Calculated properties

Within r²SCAN, the P-doped (11-21)[1-100] symmetric tilt grain boundary in hcp Ru (replacing Ru, 2.39 solute atoms per nm²) is found to have a smallest distance between an phosphorus atom and any ruthenium atom of 2.37 Å, a Bader charge qB of the P impurity of -0.23 e and a Δδn (normal expansion, relative to clean GB) of -0.04 Å.